{"formula": "reaction Ti(NH3)CpCl2* → Ti(NH2)CpCl2* + H* on N/Ti-terminated TiN(100)", "xc": "r2SCAN+rVV10//rev-vdW-DF2", "remark": "this method puts whole depositions too far uphill", "ΔE_rxn (species adsorbed separately) [eV]": -0.80}
{"formula": "Al-substituted InGaZnO4 (R3m, 25% of the Zn sublattice, 3.1×10²¹ cm⁻³)", "case": "layered Ga/Zn ordering, periodically repeated neutral impurities, r2SCAN lattice of the pure host crystal, spin-orbit coupling not included", "xc": "LAK on r2SCAN geometries", "remark": "not checked against measurements", "dopant scattering strength for electrons 2.69 eV from the band edge at scattering vector 1.12 Å⁻¹, as rms matrix element times cell volume [eV Å³]": 6}
{"formula": "PbCl + Cl⁻ channel of DEA to gaseous PbCl2", "xc": "CCSD(T)//ωB97X-D3(BJ)", "remark": "not checked against measurements", "0 K thermochemical threshold energy [eV]": -0.16}
{"formula": "the 180° domain wall on (31-40) in wurtzite GaN", "case": "an IDB* with a kink every 3½ cells, whose step moves those kinks, at +2% biaxial strain across the polar axis", "xc": "r2SCAN+rVV10", "remark": "not checked against measurements", "σDW [mJ/m²]": 337, "Peierls barrier of the domain wall per unit area [mJ/m²]": 132.2, "zero-barrier field for rigid domain-wall motion at 0 K [MV/cm]": 24, "change in polarization across the domain wall [μC cm⁻²]": 253.5}
{"formula": "Ge(100)-(2×1), with one H on each dimer atom", "xc": "HSE06+D3(BJ)//r2SCAN+rVV10", "remark": "a thin slab's edges, which may be those of its other face", "valence band maximum relative to the vacuum level [eV]": -5.07, "conduction band minimum relative to the vacuum level [eV]": -3.34}
{"formula": "gas-phase reaction SiH2F2 → SiHF2 + H", "xc": "a collision-limit estimate on ωB97M(2)//PBE0-D3(BJ)", "remark": "not checked against measurements", "upper bound on log10(k∞/s⁻¹) at 200 °C": -27.4, "upper bound on log10(k∞/s⁻¹) at 300 °C": -19.6, "upper bound on log10(k∞/s⁻¹) at 400 °C": -14.1}
{"formula": "Si(nPr)(OMe)3 adsorbed on amorphous HfO2 with 6.7 OH per nm²", "case": "non-dissociative adsorption, θ = 0.42 nm⁻²", "xc": "rev-vdW-DF2//r2SCAN+rVV10", "remark": "not checked against measurements; one small patch, and a learned potential made the glass", "Ead (negative values indicate attraction to the surface) [eV]": -1.20}
{"formula": "the reaction CH2CCH2* → CH2CCH* + H* on tetragonal MoSi2(110)", "xc": "non-spin-polarized r2SCAN+rVV10//rev-vdW-DF2", "remark": "the same calculation in rev-vdW-DF2 missed its lab check; these minima needn't be the lowest", "forward reaction barrier relative to the local minimum directly before the TS [eV]": 0.683, "intrinsic reverse barrier from the local minimum adjoining the transition state on the product side [eV]": 0.193}